Task: estimate the GGA-PBEsol result for ordered In0.5Ga0.5Te in I222 (remark: doubtful: it includes the strain energy of another functional's geometry).
Answer: energy of mixing from InTe and GaTe in the I4/mcm structure 8.009 meV/atom